MN15-L run on L12 TiCo3 (space group Pm-3m), -2.4% biaxial strain in the (111) plane (remark: doubtful) finished: calculated energy gap = 0.00 eV
hybrid DFT (HSE06) run on wurtzite MgS finished: calculated energy gap = 4.57 eV
WC run on TiNbSi (space group I4/mmm, tetragonal), fixed HfTiSi cell finished: calculated energy gap = 0.00 eV
r²SCAN50 run on InSbF6 (space group C2/m) finished: calculated energy gap = 7.14 eV
B3PW91 run on AlBN₂ (space group P-4m2, tetragonal), 2.5 GPa finished: calculated energy gap = 4.35 eV
PBEsol+DMFT run on Mn2Fe4AlIn5 (space group I4/mmm) finished: calculated energy gap = 0.00 eV
HISS+SOC run on Ga₅AsSb₄ (space group Cm, monoclinic) finished: calculated energy gap = 0.93 eV; vs measured: GaAs0.2Sb0.8 (alloy, F-43m): band gap 0.68 eV (polycrystal, 300 K, optical)
WC run on Cd₂OSe (space group I-42d, tetragonal) finished: calculated energy gap = 0.00 eV
hybrid DFT (HSE06) run on VRuSi (space group I4mm), on the lattice of MoRuSi finished: calculated energy gap = 0.00 eV
r²SCAN+SOC run on TaZr₂Mg (space group Cmmm, orthorhombic) finished: calculated energy gap = 0.00 eV
HISS run on Ta₂BaO₆ (space group P-31m, trigonal), -3% equibiaxial strain in (11-20) finished: calculated energy gap = 6.72 eV; vs measured: unstrained Ta2BaO6 (orthorhombic): band gap 4.1 eV
LDA (VWN) run on HfVS2Te2 (space group P-6m2), on the lattice of HfMoS2Te2 finished: calculated energy gap = 0.00 eV
B1WC run on SnSi7 (space group Pm) (remark: doubtful) finished: calculated energy gap = 0.57 eV
TPSS run on LiScS2 (space group I41/amd) finished: calculated energy gap = 1.37 eV
DFT (r2SCAN) run on NiPtCoW (space group P-1, triclinic) finished: calculated energy gap = 0.00 eV
LC-ωPBE run on Ga₂SrGe₂O₈ (space group P-3, trigonal) finished: calculated energy gap = 10.62 eV